First-principles data

Au₂ScSi₂ in I4/mmm; r2SCAN meta-GGA; crystallographic density Dx 9.36 g/cm3; energy above the convex hull of competing phases 126 meV atom⁻¹; crystal binding energy relative to isolated atoms 4.44 eV atom⁻¹; density of states at the Fermi level 0.25 per eV per atom